First-principles data

Calculations on MnNi$_{3}$S$_{4}$ in P-43m with HSE06 yield a computed bandgap of 0.00 eV.

Calculations on HfPdAgSn in F-43m with PET-OMat-S (machine-learned potential) yield an elastic constant C$_{11}$ of 114.5 GPa, an elastic constant C$_{12}$ of 124.9 GPa and an elastic constant C$_{44}$ of 50.65 GPa.

With HSE06+D3(BJ), we obtain for Ti$_{3}$SSe$_{5}$ in P3m1 an average DOS within approximately ±0.2 eV of the Fermi level of 0.142 states/eV per atom, a modulus of rigidity (Hill average) of 37.57 GPa, a polycrystalline Young's modulus (Hill) of 89.10 GPa, an elastic constant C$_{11}$ of 141.9 GPa, an elastic constant C$_{12}$ of 29.15 GPa and an elastic constant C$_{13}$ of 13.60 GPa.

Calculations on CaAgSeCl in R-3m with LDA (VWN) yield a m$_{e}$* of 0.29 m0.